Simulation summary

According to LDA, Li2RhIn (F-43m) (on the lattice of Li2AgIn) has a calculated band gap of 0.00 eV.